Simulation summary

D019 Ti3In in P63/mmc, Cd substituting for In, 1 in 6 | DFT-r2SCAN | DOS near E_F (about ±0.4 eV) 1.169 states/eV per atom
PtAl3 in Pnma, (100) surface, 6.8 Å film | AM05 | DOS near E_F (about ±0.2 eV) 0.191 states/eV per atom
tetragonal ScFeAl₅ in #123, Os atom occupying a Fe lattice site (Os_Fe), substituted fraction x = 1/4 | DFT-PBEsol | ΔE_sub -0.20 eV
fluorite-type PtSn₂(1 1 0) surface in #225, 9.1 Å thick layer | DFT-PBEsol | E_surf 0.72 J/m²